Calculated properties

InGaZnO4 in a low-density amorphous state at 5.53 g/cm³, Ga atom (bonded to 4 O; 3.22 Å from the defect) at an O vacancy holding one H (charge -1; as H on metal; the missing O was bonded to 2 In and 1 Zn; nearest metals Zn at 1.7 Å, In at 1.7 Å, In at 2.3 Å, Zn at 3.2 Å and In at 3.3 Å) by r2SCAN (remark: such values missed their lab check; a learned potential made the glass; metals trap two of the electrons, and in HSE06 such forms are almost never as stable as charge +1; the sign means little, as η is near 1) → quadrupole interaction constant C_Q of the ⁷¹Ga nucleus 16.0 MHz, EFG tensor asymmetry 0.92